Computed values

Within DFT-r2SCAN, W3GaC2 (P63/mmc) (-1.6% biaxial strain in the (0001) plane) is found to have a volume of 12.2 A^3/atom.